At the r2SCAN level, the (010) surface of GaAlAsSb in Cm (10.6 Å film) shows a computed E_gap of 0.00 eV.